Calculated properties

crystal & case & functional & remark & copper 2p3/2 electron binding energy below the Fermi level after calibration against a single experimental peak [eV] & Cu 2p3/2 core-level shift with respect to the substrate line [eV] \\
\hline
bare Cu(111) & surface Cu atom (bonded to H and 9 Cu; level with the adsorbate-free surface's top heavy atom; one of 3 alike) beside reacted HBr (split into Br (on Cu) and H (on Cu)), coverage 1.14 per nm² & RPBE ΔSCF on r2SCAN+rVV10 geometries & other products may be lower & 932.71 & -0.10 \\